DFT results

Within r²SCAN, a Ga atom (bonded to 4 O; 3.83 Å from the defect) at an O vacancy holding one H (charge -1; as H on metal; the missing O was bonded to 2 In, 1 Ga and 1 Zn; nearest metals In at 1.7 Å, Zn at 2.2 Å, Ga at 2.3 Å, In at 3.1 Å and Ga at 3.4 Å) in amorphous In-Ga-Zn oxide (In:Ga:Zn = 2:3:1) (remark: not checked against measurements; a learned potential made the glass; it may ionize in a larger cell; metals trap two of the electrons, and in HSE06 such forms are almost never as stable as charge +1; without the cell's charged background, about 0.2 eV higher per unit of positive charge; with the core hole its sign may differ) is found to have a Ga 1s binding energy shift in the initial-state approximation, relative to the Ga mean in the pristine film of -0.01 eV and an initial-state Ga 1s core-level binding energy shift relative to the same atom in the defect-free structure of 0.19 eV.
A Ga atom (bonded to 4 O; 3.91 Å from the defect) at interstitial H (charge +1; as a hydroxyl; nearest metals Ga at 2.5 Å, Ga at 2.5 Å, In at 2.8 Å, In at 2.8 Å and Ga at 3.2 Å) in amorphous InGaZnO4 (a-InGaZnO4) was studied in r²SCAN (remark: not checked against measurements; a learned potential made the glass; includes a lasting rearrangement of the glass; without the cell's charged background, about 0.2 eV higher per unit of positive charge; with the core hole its sign may differ), where its Ga 1s binding energy shift in the initial-state approximation, relative to the Ga mean in the pristine film equals -0.34 eV and its initial-state Ga 1s core-level binding energy shift relative to the same atom in the defect-free structure equals -0.17 eV.